Task: estimate the ωB97X-D3(BJ) result for the gas-phase silylation Ru(EtCp)(dmpd) + SiH4 → Ru(SiH3)(dmpd) + EtCpH (EtCpH: 1-ethylcyclopentadiene, dmpd: 2,4-dimethylpentadienyl).
Answer: ΔS of reaction at 1 bar and 298 K 68.5 J/(mol K) and zero-point energy difference (products minus reactants) 1.5 kJ mol⁻¹

Task: estimate the ωB97M-V/SMD//B3LYP-D4 result for the aqueous cleavage of the Zn-O bond of Zn(OH)(H2O)2-OIn(OH)2(H2O) (a cluster model of an oxide of In, Ga, Zn or Sn, such as IGZO or ITO) by HF with H3O⁺ (3 extra explicit H2O, [preassociated etchant] = 1 M, via initial coordination of the entering group to the metal) (remark: this method missed its lab check; includes the metal's uptake of water; the metal may hold too few waters; forms with a further bridge, which can be much lower, were left out).
Answer: ΔG of the reactant complex vs. separated reactants (25 °C) -91.2 kJ mol⁻¹, Gibbs free energy change at 25 °C from the separated reactants to transition state 1 (Zn-F bond-forming step) -76.3 kJ mol⁻¹, free energy at 25 °C of the intermediate with the bond unbroken and a new non-aqua ligand on the metal centre, relative to the isolated reactants -103.9 kJ mol⁻¹, Gibbs free energy of TS2 (Zn–O bond cleavage) relative to the separated reactants at 25 °C -64.2 kJ mol⁻¹ and relative Gibbs energy of the post-reaction complex (25 °C, separated reactants as zero) -75.0 kJ mol⁻¹

Q: What does rev-vdW-DF2 give for the reaction Ir(CH2CHCHCH2)Cp(g) + 121/12 O2(g) → Ir(s) + 9 CO2(g) + 10/3 H2(g) + 13/6 H2O(g) (remark: this method missed its lab check, putting depositions too far uphill)?
A: The electronic energy of reaction is -42.47 eV, the free energy change of the reaction at 200 °C, 1 bar of each gas is -44.50 eV, the free energy change of the reaction at 300 °C, 1 bar of each gas is -44.87 eV and the free energy change of the reaction at 400 °C, 1 bar of each gas is -45.25 eV.

Q: What does LDA on r²SCAN+rVV10 geometries give for a vacancy of O at the 180° domain wall on (010) in polar orthorhombic (Pca21) Hf0.5Zr0.5O2 (with the tetragonal pattern reversed and the polar layers in register, which is locally Pbca, cations ordered in planes that alternate along c, charge +1, defect at (0.25, 0.75, 0.25) of the non-polar parent's cell, 3-fold O site, one defect per 53 Å² of wall, wall moving with oxygen crossing the cation plane) (remark: not checked against measurements)?
A: The domain-wall motion barrier without the defect, for the same wall area is 0.766 eV.

Task: estimate the PBE0-D3(BJ)//ωB97X-D3(BJ) result for the gas-phase dissociative electron attachment e⁻ + ZrMe(OMe) → ZrMe⁻ + OCH3 (remark: not checked against measurements; a ground state's spin is unsure).
Answer: thermodynamic threshold energy at 0 K 4.24 eV

Task: estimate the HSE06 on r²SCAN geometries result for an In atom (bonded to 6 O; 2.69 Å from the defect) at interstitial H (charge -1; as a hydroxyl; nearest metals Zn at 2.5 Å, In at 2.7 Å, Ga at 2.9 Å, In at 3.0 Å and In at 3.0 Å) in amorphous InGaZnO4 (cooled at 270 K/ps) (remark: such values missed their lab check, which had only other elements; a learned potential made the glass; it may ionize in a larger cell; metals trap two of the electrons, and in HSE06 such forms are almost never as stable as charge +1).
Answer: C_Q (e²qQ/h) of ¹¹⁵In 103 MHz

Q: What does ωB97M-V//ωB97X-D3(BJ) give for the gas-phase dissociation InMe2(NCO)⁺ → InMe(NCO) + CH3⁺ (remark: not checked against measurements)?
A: The energy change on dissociation at 0 K is 3.45 eV.

Q: What does ωB97X-D3(BJ) give for gaseous HfCl2Br2⁺ (doublet, cation of: dibromodichlorohafnium)?
A: The distance from the hafnium centre to a ligand chlorine atom is 2.269 Å, the distance from the hafnium centre to a ligand bromine atom is 2.529 Å, the θ_Br-Hf-Br is 71 °, the Br–Hf–Cl angle is 116 ° and the θ_Cl-Hf-Cl is 116 °.

Q: What does HSE06 ΔSCF give for a C atom (bonded to 1 H at 1.11 Å and 3 Si at 1.82 to 1.86 Å; bonded to the added H; 1.4 Å into the 4H-SiC from the interface at the Si face (0001) of 4H-SiC) at a regular C-C bond with added H (charge 0; spin moment 1 μB; 1.0 Å into the 4H-SiC from the interface at the Si face (0001) of 4H-SiC) in a stack of SiO2 on the polar faces of 4H-SiC (model 4) (remark: atoms' shifts narrowly missed their lab check; one small model of the interface; the mean of any spin-split line; the passivant doesn't stay bonded at the defect; the named bond stays whole, and another breaks)?
A: The C 1s binding energy minus its average over interior sites of the 4H-SiC without the defect is -0.38 eV.

Q: What does r²SCAN on r²SCAN+rVV10 geometries give for the reaction B-N + H2 → B-H + H-N of one molecule with one B-N bond in SiBCN (amorphous, 8 at% H, model formula Si28B24N54C8H10) (cleaving one typical 1.49 Å bond, attacked B center with 2 N and 1 C ligands, leaving N linked to 1 B and 2 Si, angles to the bond at the leaving atom 104° and 129°) (remark: barely checked against measurements; the glass is a bond-switching model; other bonds change too; this glass's gap and easiest reactions may be those of defects; probably about 0.2 eV too low, to judge by coupled cluster on molecules)?
A: The energy of the activated complex relative to the free gas and the bare glass is 1.86 eV and the activation energy relative to the molecule's lowest-energy state next to the bond is 1.91 eV.

Q: What does r²SCAN + a Boltzmann size-effect model give for GeMgNi (No. 62) (J ∥ [010] on (001), single crystal, Fuchs-Sondheimer-type diffuse surfaces with p = 0) (remark: not checked against measurements; its bulk resistivity comes from a calculation that missed its lab check)?
A: The ρ(295 K) of a square wire, w = h = 5 nm is 30.3 μΩ cm, the ρ(295 K) of a square wire, w = h = 10 nm is 21.4 μΩ cm and the ρ(295 K) of a square wire, w = h = 20 nm is 16.9 μΩ cm.

Q: What does r²SCAN+rVV10 give for the etch step (*Si)2(*SiH)SiF + HF(g) + HF(g) → (*Si)(*SiH)SiF2 + *SiH + HF(g) (HF breaking the Si-Si back bond, with a second HF as the proton's relay) on Si(100)-(2×1), with one H on each dimer atom (1.18 nm² cell) (remark: this method missed its lab check on barriers)?
A: The activation energy from the adsorbed state is 1.32 eV, the ETS relative to the separated reactants is 0.53 eV and the barrier for the reverse step, starting from an intermediate is 1.73 eV.

Task: estimate the CCSD(T)//ωB97X-D3(BJ) result for electron-impact cracking of IrCl(CO)2 gas to IrCl(CO)⁺ + CO + 2e⁻ (remark: not checked against measurements).
Answer: thermodynamic threshold energy at 0 K 11.76 eV

Task: estimate the harmonic transition-state theory on RPBE//rev-vdW-DF2 result for splitting of molecularly adsorbed I2 into 2 I adatoms on Al/Rh-terminated RhAl(110) (remark: no saddle, as the path falls straight to the products; a reactant or product has no intact minimum).
Answer: lg(k_rev/s⁻¹) at 300 °C, site-normalised, unit coverages 3.0

Task: estimate the r²SCAN ΔSCF on r²SCAN+rVV10 geometries result for an F atom (bonded to Zr of the surface; one of 2 alike) of reacted XeF2 (split into Xe (with no bond to the surface) and 2 × F (on Zr)) on hydroxylated monoclinic ZrO2(-111) surface (4.5 bridging OH/nm²) (coverage = 0.75/nm2) (remark: not checked against measurements; other products may be lower).
Answer: ΔBE(F 1s) vs. F bonded to Xe in XeF2(g) -3.11 eV, initial-state part of BE(F 1s) − BE(1s of Xe-bonded F in XeF2 gas) -2.05 eV and final-state contribution to the F 1s core-level shift relative to F bonded to Xe in gas-phase XeF2 -1.06 eV

Q: What does r²SCAN ΔSCF on r²SCAN+rVV10 geometries give for a surface Al atom (bonded to F and 3 O; 1.6 Å below the adsorbate-free surface's top heavy atom) beside intact adsorbed EtSH on amorphous Al2O3 with 7.2 F per nm² (coverage 0.90 per nm²) (remark: its lab check passed, but had no case like this; one small patch, and a learned potential made the glass; the surface is metastable, as it has a lower form; its calibration, in a metal, may not carry over; a bond of the surface opens)?
A: The Al 2p3/2 binding energy (referenced to the vacuum level of the adsorbate-free surface, calibrated to one measured line) is 81.08 eV.